Calculations on amorphous Ta0.72Al0.28O2.22 with r2SCAN+rVV10 (remark: a learned potential made the glass; this method failed its lab check; its conductivities tend to be low) yield an AF thermal conductivity at 100 K of 0.337 W m⁻¹ K⁻¹, an AF thermal conductivity at 150 K of 0.455 W m⁻¹ K⁻¹, an AF thermal conductivity at 200 K of 0.541 W m⁻¹ K⁻¹, an AF thermal conductivity at 250 K of 0.605 W m⁻¹ K⁻¹, an AF thermal conductivity at 400 K of 0.720 W m⁻¹ K⁻¹ and an AF thermal conductivity at 500 K of 0.760 W m⁻¹ K⁻¹. With r2SCAN+rVV10, we obtain for amorphous Te0.81Ge0.19 (remark: a learned potential made the glass; this method failed its lab check; its conductivities tend to be low) an AF thermal conductivity at 100 K of 0.125 W m⁻¹ K⁻¹, an AF thermal conductivity at 150 K of 0.128 W m⁻¹ K⁻¹, an AF thermal conductivity at 200 K of 0.130 W m⁻¹ K⁻¹, an AF thermal conductivity at 250 K of 0.130 W m⁻¹ K⁻¹, an AF thermal conductivity at 400 K of 0.131 W m⁻¹ K⁻¹ and an AF thermal conductivity at 500 K of 0.131 W m⁻¹ K⁻¹. Calculations on amorphous Si0.71Mg0.29O1.71 with r2SCAN+rVV10 (remark: a learned potential made the glass; this method failed its lab check; its conductivities tend to be low) yield an AF thermal conductivity at 600 K of 1.19 W m⁻¹ K⁻¹. With r2SCAN+rVV10, we obtain for amorphous Zr0.5Hf0.25Y0.25O1.88 (remark: a learned potential made the glass; this method failed its lab check; its conductivities tend to be low) an AF thermal conductivity at 100 K of 0.451 W m⁻¹ K⁻¹, an AF thermal conductivity at 150 K of 0.639 W m⁻¹ K⁻¹, an AF thermal conductivity at 200 K of 0.773 W m⁻¹ K⁻¹, an AF thermal conductivity at 250 K of 0.866 W m⁻¹ K⁻¹, an AF thermal conductivity at 400 K of 1.01 W m⁻¹ K⁻¹ and an AF thermal conductivity at 500 K of 1.05 W m⁻¹ K⁻¹. Calculations on amorphous Ti85Ba10Zr5 oxide with r2SCAN+rVV10 (remark: a learned potential made the glass; this method failed its lab check; its conductivities tend to be low) yield an AF thermal conductivity at 600 K of 1.25 W m⁻¹ K⁻¹. Calculations on amorphous C69H13Si11O7 at 2.649 g/cm³ with r2SCAN+rVV10 (remark: a learned potential made the glass; this method failed its lab check; its conductivities tend to be low) yield an AF thermal conductivity at 100 K of 0.386 W m⁻¹ K⁻¹, an AF thermal conductivity at 150 K of 0.673 W m⁻¹ K⁻¹, an AF thermal conductivity at 200 K of 0.936 W m⁻¹ K⁻¹, an AF thermal conductivity at 250 K of 1.16 W m⁻¹ K⁻¹, an AF thermal conductivity at 400 K of 1.62 W m⁻¹ K⁻¹ and an AF thermal conductivity at 500 K of 1.79 W m⁻¹ K⁻¹. With r2SCAN+rVV10, we obtain for amorphous Si0.65Zn0.35O1.65 (remark: a learned potential made the glass; this method failed its lab check; its conductivities tend to be low) an AF thermal conductivity at 600 K of 0.865 W m⁻¹ K⁻¹. Calculations on amorphous Se0.54S0.31Sb0.15 with r2SCAN+rVV10 (remark: a learned potential made the glass; this method failed its lab check; its conductivities tend to be low) yield an AF thermal conductivity at 600 K of 0.140 W m⁻¹ K⁻¹. With r2SCAN+rVV10, we obtain for amorphous Ge34As28Te38 (remark: a learned potential made the glass; this method failed its lab check; its conductivities tend to be low) an AF thermal conductivity at 600 K of 0.157 W m⁻¹ K⁻¹. With r2SCAN+rVV10, we obtain for amorphous Al0.34Ba0.3La0.28Si0.08O1.39 (remark: a learned potential made the glass; this method failed its lab check; its conductivities tend to be low) an AF thermal conductivity at 600 K of 0.660 W m⁻¹ K⁻¹. Calculations on amorphous Hf48Ba40Ti12 oxide with r2SCAN+rVV10 (remark: a learned potential made the glass; this method failed its lab check; its conductivities tend to be low) yield an AF thermal conductivity at 100 K of 0.320 W m⁻¹ K⁻¹, an AF thermal conductivity at 150 K of 0.413 W m⁻¹ K⁻¹, an AF thermal conductivity at 200 K of 0.482 W m⁻¹ K⁻¹, an AF thermal conductivity at 250 K of 0.531 W m⁻¹ K⁻¹, an AF thermal conductivity at 400 K of 0.609 W m⁻¹ K⁻¹ and an AF thermal conductivity at 500 K of 0.633 W m⁻¹ K⁻¹. With r2SCAN+rVV10, we obtain for amorphous Al0.59Si0.22La0.19O1.61 (remark: a learned potential made the glass; this method failed its lab check; its conductivities tend to be low) an AF thermal conductivity at 600 K of 1.10 W m⁻¹ K⁻¹. Calculations on amorphous Sb0.43Te0.37Si0.2 with r2SCAN+rVV10 (remark: a learned potential made the glass; this method failed its lab check; its conductivities tend to be low) yield an AF thermal conductivity at 600 K of 0.132 W m⁻¹ K⁻¹. Calculations on amorphous Al70Si14Hf9La7 oxynitride with 16% N with r2SCAN+rVV10 (remark: a learned potential made the glass; this method failed its lab check; its conductivities tend to be low) yield an AF thermal conductivity at 100 K of 0.430 W m⁻¹ K⁻¹, an AF thermal conductivity at 150 K of 0.672 W m⁻¹ K⁻¹, an AF thermal conductivity at 200 K of 0.857 W m⁻¹ K⁻¹, an AF thermal conductivity at 250 K of 0.994 W m⁻¹ K⁻¹, an AF thermal conductivity at 400 K of 1.23 W m⁻¹ K⁻¹ and an AF thermal conductivity at 500 K of 1.30 W m⁻¹ K⁻¹. With r2SCAN+rVV10, we obtain for amorphous Ge0.44S0.3Si0.13Te0.13 (remark: a learned potential made the glass; this method failed its lab check; its conductivities tend to be low) an AF thermal conductivity at 100 K of 0.187 W m⁻¹ K⁻¹, an AF thermal conductivity at 150 K of 0.206 W m⁻¹ K⁻¹, an AF thermal conductivity at 200 K of 0.214 W m⁻¹ K⁻¹, an AF thermal conductivity at 250 K of 0.219 W m⁻¹ K⁻¹, an AF thermal conductivity at 400 K of 0.224 W m⁻¹ K⁻¹ and an AF thermal conductivity at 500 K of 0.226 W m⁻¹ K⁻¹. Calculations on amorphous In0.71Ga0.16Mg0.13O1.44 with r2SCAN+rVV10 (remark: a learned potential made the glass; this method failed its lab check; its conductivities tend to be low) yield an AF thermal conductivity at 100 K of 0.437 W m⁻¹ K⁻¹, an AF thermal conductivity at 150 K of 0.580 W m⁻¹ K⁻¹, an AF thermal conductivity at 200 K of 0.680 W m⁻¹ K⁻¹, an AF thermal conductivity at 250 K of 0.748 W m⁻¹ K⁻¹, an AF thermal conductivity at 400 K of 0.850 W m⁻¹ K⁻¹ and an AF thermal conductivity at 500 K of 0.880 W m⁻¹ K⁻¹. Calculations on amorphous Si0.44Ca0.4Al0.16O1.52 with r2SCAN+rVV10 (remark: a learned potential made the glass; this method failed its lab check; its conductivities tend to be low) yield an AF thermal conductivity at 600 K of 0.975 W m⁻¹ K⁻¹. With r2SCAN+rVV10, we obtain for amorphous tin gallium indium oxide (Ga/(Sn+Ga+In) = 0.15, In/(Sn+Ga+In) = 0.14) (remark: a learned potential made the glass; this method failed its lab check; its conductivities tend to be low) an AF thermal conductivity at 100 K of 0.427 W m⁻¹ K⁻¹, an AF thermal conductivity at 150 K of 0.575 W m⁻¹ K⁻¹, an AF thermal conductivity at 200 K of 0.679 W m⁻¹ K⁻¹, an AF thermal conductivity at 250 K of 0.753 W m⁻¹ K⁻¹, an AF thermal conductivity at 400 K of 0.870 W m⁻¹ K⁻¹ and an AF thermal conductivity at 500 K of 0.906 W m⁻¹ K⁻¹. Calculations on amorphous Na0.34Si0.34Al0.32O1.33 with r2SCAN+rVV10 (remark: a learned potential made the glass; this method failed its lab check; its conductivities tend to be low) yield an AF thermal conductivity at 600 K of 1.02 W m⁻¹ K⁻¹. With r2SCAN+rVV10, we obtain for amorphous Sn0.47Ga0.25Zn0.23In0.05O1.62 (remark: a learned potential made the glass; this method failed its lab check; its conductivities tend to be low) an AF thermal conductivity at 100 K of 0.456 W m⁻¹ K⁻¹, an AF thermal conductivity at 150 K of 0.604 W m⁻¹ K⁻¹, an AF thermal conductivity at 200 K of 0.707 W m⁻¹ K⁻¹, an AF thermal conductivity at 250 K of 0.778 W m⁻¹ K⁻¹, an AF thermal conductivity at 400 K of 0.889 W m⁻¹ K⁻¹ and an AF thermal conductivity at 500 K of 0.923 W m⁻¹ K⁻¹. With r2SCAN+rVV10, we obtain for amorphous zinc tin oxide (Sn/(Zn+Sn) = 0.26) (remark: a learned potential made the glass; this method failed its lab check; its conductivities tend to be low) an AF thermal conductivity at 100 K of 0.467 W m⁻¹ K⁻¹, an AF thermal conductivity at 150 K of 0.608 W m⁻¹ K⁻¹, an AF thermal conductivity at 200 K of 0.704 W m⁻¹ K⁻¹, an AF thermal conductivity at 250 K of 0.769 W m⁻¹ K⁻¹, an AF thermal conductivity at 400 K of 0.868 W m⁻¹ K⁻¹ and an AF thermal conductivity at 500 K of 0.896 W m⁻¹ K⁻¹. Calculations on amorphous Se0.4Ge0.29Te0.17In0.14 with r2SCAN+rVV10 (remark: a learned potential made the glass; this method failed its lab check; its conductivities tend to be low) yield an AF thermal conductivity at 100 K of 0.153 W m⁻¹ K⁻¹, an AF thermal conductivity at 150 K of 0.163 W m⁻¹ K⁻¹, an AF thermal conductivity at 200 K of 0.167 W m⁻¹ K⁻¹, an AF thermal conductivity at 250 K of 0.169 W m⁻¹ K⁻¹, an AF thermal conductivity at 400 K of 0.171 W m⁻¹ K⁻¹ and an AF thermal conductivity at 500 K of 0.172 W m⁻¹ K⁻¹. With r2SCAN+rVV10, we obtain for amorphous Sn0.67Al0.33O1.83 (remark: a learned potential made the glass; this method failed its lab check; its conductivities tend to be low) an AF thermal conductivity at 600 K of 1.05 W m⁻¹ K⁻¹. With r2SCAN+rVV10, we obtain for amorphous Se0.76Si0.24 (remark: a learned potential made the glass; this method failed its lab check; its conductivities tend to be low) an AF thermal conductivity at 100 K of 0.116 W m⁻¹ K⁻¹, an AF thermal conductivity at 150 K of 0.126 W m⁻¹ K⁻¹, an AF thermal conductivity at 200 K of 0.132 W m⁻¹ K⁻¹, an AF thermal conductivity at 250 K of 0.136 W m⁻¹ K⁻¹, an AF thermal conductivity at 400 K of 0.141 W m⁻¹ K⁻¹ and an AF thermal conductivity at 500 K of 0.143 W m⁻¹ K⁻¹. With r2SCAN+rVV10, we obtain for amorphous As0.44Se0.3Sb0.17Si0.09 (remark: a learned potential made the glass; this method failed its lab check; its conductivities tend to be low) an AF thermal conductivity at 600 K of 0.150 W m⁻¹ K⁻¹. Calculations on amorphous Se0.72Ge0.16Sn0.12 with r2SCAN+rVV10 (remark: a learned potential made the glass; this method failed its lab check; its conductivities tend to be low) yield an AF thermal conductivity at 600 K of 0.137 W m⁻¹ K⁻¹. With r2SCAN+rVV10, we obtain for amorphous Zn59Si21W20 oxide (remark: a learned potential made the glass; this method failed its lab check; its conductivities tend to be low) an AF thermal conductivity at 100 K of 0.362 W m⁻¹ K⁻¹, an AF thermal conductivity at 150 K of 0.457 W m⁻¹ K⁻¹, an AF thermal conductivity at 200 K of 0.516 W m⁻¹ K⁻¹, an AF thermal conductivity at 250 K of 0.557 W m⁻¹ K⁻¹, an AF thermal conductivity at 400 K of 0.626 W m⁻¹ K⁻¹ and an AF thermal conductivity at 500 K of 0.649 W m⁻¹ K⁻¹. Calculations on amorphous silicon lanthanum oxynitride (Si0.76La0.24O0.788N0.728) with r2SCAN+rVV10 (remark: a learned potential made the glass; this method failed its lab check; its conductivities tend to be low) yield an AF thermal conductivity at 600 K of 0.951 W m⁻¹ K⁻¹. With r2SCAN+rVV10, we obtain for amorphous silicon lanthanum oxynitride (Si0.75La0.25O0.463N0.941) (remark: a learned potential made the glass; this method failed its lab check; its conductivities tend to be low) an AF thermal conductivity at 100 K of 0.340 W m⁻¹ K⁻¹, an AF thermal conductivity at 150 K of 0.515 W m⁻¹ K⁻¹, an AF thermal conductivity at 200 K of 0.650 W m⁻¹ K⁻¹, an AF thermal conductivity at 250 K of 0.751 W m⁻¹ K⁻¹, an AF thermal conductivity at 400 K of 0.930 W m⁻¹ K⁻¹ and an AF thermal conductivity at 500 K of 0.992 W m⁻¹ K⁻¹. With r2SCAN+rVV10, we obtain for amorphous Ge0.47Te0.4In0.13 (remark: a learned potential made the glass; this method failed its lab check; its conductivities tend to be low) an AF thermal conductivity at 100 K of 0.157 W m⁻¹ K⁻¹, an AF thermal conductivity at 150 K of 0.166 W m⁻¹ K⁻¹, an AF thermal conductivity at 200 K of 0.169 W m⁻¹ K⁻¹, an AF thermal conductivity at 250 K of 0.171 W m⁻¹ K⁻¹, an AF thermal conductivity at 400 K of 0.173 W m⁻¹ K⁻¹ and an AF thermal conductivity at 500 K of 0.174 W m⁻¹ K⁻¹. Calculations on amorphous Ta0.52Si0.33Nb0.15O2.33 with r2SCAN+rVV10 (remark: a learned potential made the glass; this method failed its lab check; its conductivities tend to be low) yield an AF thermal conductivity at 600 K of 0.756 W m⁻¹ K⁻¹. With r2SCAN+rVV10, we obtain for amorphous S0.68Ge0.32 (remark: a learned potential made the glass; this method failed its lab check; its conductivities tend to be low) an AF thermal conductivity at 100 K of 0.162 W m⁻¹ K⁻¹, an AF thermal conductivity at 150 K of 0.184 W m⁻¹ K⁻¹, an AF thermal conductivity at 200 K of 0.197 W m⁻¹ K⁻¹, an AF thermal conductivity at 250 K of 0.204 W m⁻¹ K⁻¹, an AF thermal conductivity at 400 K of 0.214 W m⁻¹ K⁻¹ and an AF thermal conductivity at 500 K of 0.217 W m⁻¹ K⁻¹.